{"formula": "ReCl3", "sg": "R-3m", "xc": "r2SCAN+rVV10", "formation energy [eV per atom]": -0.92, "experiment": "formation enthalpy -264 kJ/mol, or -0.684 eV/atom (298 K)"}
{"formula": "post-perovskite PtCaO₃", "xc": "vdW-DF-cx", "formation energy [eV per atom]": -1.73}
{"formula": "NbS₂Cl₂", "sg": "C2/m, No. 12", "xc": "r2SCAN0", "formation energy [eV per atom]": -1.30}
{"formula": "NaH3Se2O6", "sg": "P21/c", "xc": "PBE0", "formation energy [eV per atom]": -1.03, "experiment": "formation enthalpy -1.1372 eV/atom (single crystal, 298.15 K, solution/reaction calorimetry)"}
{"formula": "PbMg₂", "sg": "Fm-3m, No. 225", "xc": "r2SCANh", "formation energy [eV per atom]": -0.21, "experiment": "formation enthalpy -52.7 kJ/mol, or -0.182 eV/atom (fluorite, 298 K)"}
{"formula": "AlLa", "sg": "Cmcm, No. 63", "xc": "HSEsol", "formation energy [eV per atom]": -0.49}
{"formula": "CrAs", "sg": "Pnma", "xc": "MS2", "formation energy [eV per atom]": -0.36}
{"formula": "marcasite-type RuAs2", "sg": "Pnnm", "xc": "DFT-PBEsol", "formation energy [eV per atom]": -0.42}